First-principles data

r²SCAN ΔSCF on r²SCAN+rVV10 geometries gives a C atom (bonded to 3 H and C; one of 6 alike) of intact adsorbed Al(iBu)3 on α-cristobalite SiO2(101) with 4.9 single silanols per nm² (coverage 0.61 per nm²) (remark: not checked against measurements) a core-level C 1s binding-energy shift (relative to C bonded to 3 H and C in gaseous Al(iBu)3) of -0.52 eV, an initial-state part of the C 1s shift (relative to C bonded to 3 H and C in gaseous Al(iBu)3) of 0.03 eV and a final-state (screening) part of the C 1s shift (relative to C bonded to 3 H and C in gaseous Al(iBu)3) of -0.55 eV.